{"compound": "near-interfacial C-site Si in the SiO2/4H-SiC(1-100) system", "system": "4-fold Si-coordinated site in 4H-SiC, 2.1 Å away from interface 2", "method": "r2SCAN meta-GGA", "remark": "one site in one model; shallow levels aren't counted; includes a wider rearrangement of the stack; its depth differs with its charge", "favoured charge state with the Fermi energy at the 4H-SiC VBM [e]": 2, "equilibrium charge state at EF = EC in 4H-SiC [e]": 0.00}
{"compound": "interstitial C near the interface of Al2O3 on 4H-SiC(0001)", "system": "4.4 Å into the amorphous Al2O3 from interface 2, the C face, (000-1), of 4H-SiC against Al2O3, bonded to 1 Al + 2 O at charge +2, bonded to 3 Al + 1 O at charge -2", "method": "TASK", "remark": "one site in one model; shallow levels aren't counted; includes a wider rearrangement of the stack; the defect moves or rebonds away from this site", "favoured charge state with the Fermi energy at the 4H-SiC VBM [e]": 2, "equilibrium charge state at EF = EC in 4H-SiC [e]": -2}